First-principles data

Crystal  Symmetry  System  Method  Remark  Result
triclinic SrPS4  P-1  -  r2SCAN  -  hole mass (harmonic mean over directions) 0.784 m_e
tetragonal Zn2Mg2SeTe3  P-4m2  -  PBEsol  -  hole mass (harmonic mean over directions) 0.313 m_e; shear modulus (Hill average) 16.02 GPa; Young's modulus (Hill average) 42.98 GPa; elastic constant C11 72.97 GPa; elastic constant C12 23.00 GPa
AlVO4  Cmcm  -  TASK  -  hole mass (harmonic mean over directions) 2.091 m_e
tetragonal Cu2KRbC4  P-4m2  at 6 gigapascals  MGGAC  -  hole mass (harmonic mean over directions) 2.644 m_e
Sc2GeO5  C2/c  -  PBEsol  doubtful  hole mass (harmonic mean over directions) 2.737 m_e
rhombohedral Au3La3Sb2AsH3  R3  -  TASK  -  hole mass (harmonic mean over directions) 0.164 m_e
triclinic C6H16O14  P-1  at 4 gigapascals  r2SCAN  -  hole mass (harmonic mean over directions) 1.724 m_e
layered perovskite strontium orthotitanate  -  shear strain of +4.5% between the [110] and [001] directions  HSE06  doubtful  hole mass (harmonic mean over directions) 1.470 m_e
trigonal Gd2CN2O2  P-3m1  biaxially strained by +0.75% in the (0001) plane  HSE06  -  hole mass (harmonic mean over directions) 2.991 m_e; largest spin moment on one atom 6.928 μB
monoclinic S (sulfur)  C2/c  -  rev-vdW-DF2  -  hole mass (harmonic mean over directions) 1.901 m_e
monoclinic Ti2SnPb3O9  Pm  -  PBEsol  doubtful  hole mass (harmonic mean over directions) 0.567 m_e
trigonal In6TeSe2S3  P3m1  -  r²SCAN+D4  -  hole mass (harmonic mean over directions) 0.319 m_e
monoclinic C6H8Cl2N2Ni  P2/c  -  LDA  doubtful  hole mass (harmonic mean over directions) 2.452 m_e
orthorhombic Sn4SrBaO6  Amm2  -  PBEsol  -  hole mass (harmonic mean over directions) 0.247 m_e
orthorhombic GeH3Cl (chlorogermane)  Cmc2_1  in the SiH3Cl lattice  r²SCAN+rVV10  doubtful  hole mass (harmonic mean over directions) 1.593 m_e
HfO2  Pa-3  -  HSE06  doubtful  hole mass (harmonic mean over directions) 1.163 m_e